DFT results

Se2S (P1, #1); PBE+D3(BJ) (remark: doubtful: the cell and its end members may not have kept one structure); ΔH_mix from the P3221 end members Se and S 27.22 meV atom⁻¹